First-principles data

La₄Au (space group I4/mmm) by r2SCAN meta-GGA -> gold electric field gradient (V_zz) -13.2 ×10²¹ V/m², η of the EFG at Au 0.00, absolute value of eQV_zz/h at the gold nucleus 175 MHz, highest NQR transition frequency for Au 87.4 MHz
Y₂Co₅Ni₁₂ (space group R-3m) by r2SCAN+SOC -> m_L(Y) with spins along the c direction -0.009 Bohr magnetons, Y orbital moment for magnetization along the a axis -0.010 Bohr magnetons
MgCoP4O12 (space group C2/c), at 300 K by r2SCAN+U -> lattice heat conductivity 2.7 W m-1 K-1, κ_L (isotopically pure) 2.7 W m-1 K-1, lattice thermal conductivity at a grain size of 100 nm 2.2 W m-1 K-1, lattice contribution to the thermal diffusivity 1.2 mm²/s, C_v-weighted anharmonic phonon linewidth as % of frequency 1.8
Y₃Co₂Pt (space group P4/mmm) by r2SCAN meta-GGA -> platinum electric field gradient (V_zz) -13.6 ×10²¹ V/m², η of the EFG at Pt 0.00